| formula | space group | method | E_mix (ref. YCuSe2 and YAgSe2, both P3m1) [meV/atom] |
|---|---|---|---|
| trigonal Y4CuAg3Se8 | P3m1, #156 | hybrid DFT (HSE06) | 6.508 |
| monoclinic Y2CuAgSe4 | Pm, #6 | hybrid DFT (HSE06) | 8.665 |